Simulation summary

Neutral antisite selenium on the sulfur sublattice (SeS) in Ag2BaGeSSe3 (P1, No. 1) (periodic cell with 32 atoms) was studied in HSE12+SOC, where its calculated max. energy gap near EF equals 1.411 eV and its calculated E_gap (HOMO-LUMO) equals 1.411 eV.

Within GGA-PBEsol, thallium substituting for gallium (TlGa) in BiGa4In (F-43m, No. 216) (Tl doping level: 25%) is found to have an electronic DOS in a window of about ±0.4 eV centered on the Fermi energy of 0.455 states/eV per atom.

Within r²SCAN, a neutral missing strontium atom (VSr) in PtCoSr2N (P4/mmm, No. 123) (30-atom cell, chemical potentials of the pure elements) is found to have a ΔEf of 3.7 eV.

Sn2AgLa8 (C2/m, No. 12) was studied in r²SCAN, where its electronic DOS in a window of about ±0.4 eV centered on the Fermi energy equals 1.114 states/eV per atom.

Ag3Sr5 (Fmmm, No. 69) was studied in r²SCAN, where its lattice parameter a equals 11.92 angstrom, its length of lattice vector b equals 11.92 angstrom and its unit-cell edge length c equals 16.14 angstrom.

Within GGA-PBEsol, the (100) surface of LaGaAl3 (I4mm) (6.4 Å film) is found to have an electronic DOS in a window of about ±0.2 eV centered on the Fermi energy of 0.377 states/eV per atom.

Iodine substituting for selenium (ISe) in germanium(IV) selenide (I-42d, No. 122) (1 out of 32) was studied in PET-OMat-S (machine-learned potential), where its energy of substitution equals 0.5 eV.

A neutral missing yttrium atom (VY) in Y3MgBa3Se8 (R-3m, No. 166) (periodic cell with 30 atoms) was studied in GGA-PBEsol, where its electronic DOS in a window of about ±0.4 eV centered on the Fermi energy equals 0.327 states/eV per atom.

Within r²SCAN, Magnéli phase Ti6O11 is found to have a formation energy of -3.3 eV/atom. In experiments on it, the formation enthalpy is -5248.1 kJ/mol, or -3.1996 eV/atom (298 K).

Boron substituting for indium (BIn) (site 2 of 2) in Al3GaIn2As6 (P3m1, No. 156) (1 out of 8) was studied in r²SCAN, where its calculated max. energy gap near EF equals 0.798 eV and its calculated E_gap (HOMO-LUMO) equals 0.798 eV.

Within vdW-DF-cx, the (010) surface of Rh2B (Pnma) (7.5 Å film) (remark: doubtful: it includes the strain energy of another functional's geometry) is found to have a surface formation energy of 2.5 J/m^2.

GaCu2AgSc4 (R-3m, No. 166) was studied in GGA-PBEsol, where its electronic DOS in a window of about ±0.2 eV centered on the Fermi energy equals 0.824 states/eV per atom, its modulus of rigidity (Hill average) equals 39.91 GPa, its aggregate Young's modulus Y (VRH) equals 104.9 GPa, its elastic stiffness constant C11 equals 159.3 GPa, its elastic stiffness constant C12 equals 67.03 GPa and its elastic stiffness constant C13 equals 56.29 GPa.

W2Ni5Fe (I4/mmm, No. 139) was studied in MACE-MPA-0 (machine-learned potential), where its Debye temperature (elastic) equals 393.5 K.

Sulfur substituting for selenium (SSe) (site 1 of 3) in Zn2Hg4Se3Te3 (Pm, No. 6) (1 out of 6) was studied in B3PW91, where its calculated E_gap (HOMO-LUMO) equals 0.197 eV.

Within OFR2, germanium substituting for carbon (GeC) (next to 3 Nb and 1 Si) in Mo2NbSiC4 (P3m1, No. 156) (1 out of 16) is found to have an electronic DOS in a window of about ±0.4 eV centered on the Fermi energy of 0.516 states/eV per atom.

The (10-10) facet of ruthenium monoboride (P63/mmc, No. 194) (12.3-Å-thick slab) was studied in r²SCAN, where its surface formation energy equals 2.2 J/m^2.

Within r²SCAN, a neutral missing indium atom (VIn) in MnCuIn2S4 (I-42m, No. 121) (32-atom cell, chemical potentials of the pure elements) is found to have a ΔEf of -1.3 eV.

Within r²SCAN, CdSbAsO5 (P-1, No. 2) is found to have a D_calc of 5.658 g/cm3, a mean nearest-neighbour (NN) spacing of 1.842 angstrom, a lattice parameter a of 5.475 angstrom, a length of lattice vector b of 6.899 angstrom, a unit-cell edge length c of 6.946 angstrom and a mean bond length at the Sb site for 5-fold coordination of 2.188 angstrom.

The (001) surface of Y2RhAl4Ge2 (I4/mmm) (9.8 Å film) was studied in r2SCAN+rVV10, where its calculated electronic band gap equals 0.0 eV.

Selenium substituting for bismuth (SeBi) in Bi2Au3KRb2 (R-3m, No. 166) (1 out of 8) was studied in PET-OMat-S (machine-learned potential), where its energy of substitution equals -0.9 eV.

V2TiBaO8 (P-3m1, No. 164) was studied in GW (G0W0 from r2SCAN), where its calculated electronic band gap equals 4.3 eV.

Within DFT-LDA, ordered HfS0.5Se1.5 (Pmn21, No. 31) (remark: doubtful: it includes the strain energy of another functional's geometry) is found to have a formation energy of -1.4 eV/atom.

Within HSE03, 2H-VSe2 (P63/mmc) is found to have a magnetization M of 0.3 Bohr magnetons per atom.

Within r2SCAN+SOC, a neutral missing copper atom (VCu) in SnCuZr (P63mc, No. 186) (periodic cell with 36 atoms) is found to have an electronic DOS in a window of about ±0.4 eV centered on the Fermi energy of 0.375 states/eV per atom.